Computed values

Calculations on TaIrCo<sub>4</sub> in F-43m, cubic with PBEsol+DMFT yield a highest long-lived on-site d-electron moment in the paramagnetic (PM) phase of 0.588 Bohr magnetons, a max. instantaneous d moment of 1.545 Bohr magnetons and a quasiparticle mass enhancement 1/Z of 1.792.
With r²SCAN, we obtain for InGa<sub>4</sub>Al<sub>2</sub>Sb<sub>7</sub> in R3m, rhombohedral a mean atomic volume of 29.9 A^3/atom.
Calculations on CaAuSb in P6<sub>3</sub>mc, hexagonal with BEEF-vdW yield an enthalpy of formation of -0.78 eV per atom.
Calculations on ReB<sub>2</sub> in R-3m, rhombohedral (ε<sub>biax</sub> = +1.6% in the (10-10) plane) with rev-vdW-DF2 yield an average DOS within approximately ±0.2 eV of the Fermi level of 0.297 states/eV per atom, an elastic strain energy of 9.033 meV/atom and a mean in-plane normal stress in the tension-positive convention of 9.437 GPa.